DFT results

At the DFT-r2SCAN level, an O atom (bonded to 1 In and 2 Ga; 3.05 Å from the defect) at interstitial H (charge -1; as a hydroxyl; nearest metals In at 2.6 Å, In at 2.7 Å, Ga at 2.8 Å, In at 2.8 Å and In at 3.0 Å) in amorphous InGaZnO4 generated with a cooling rate of 270 K/ps (remark: not checked against measurements; a learned potential made the glass; metals trap two of the electrons, and in HSE06 such forms are almost never as stable as charge +1; includes a lasting rearrangement of the glass; without the cell's charged background, about 0.2 eV higher per unit of positive charge; with the core hole its sign may differ) shows an O 1s binding energy shift without final-state effects, relative to the O average in the defect-free film of 0.62 eV and a defect-induced initial-state shift in the O 1s binding energy of the same atom of -0.05 eV.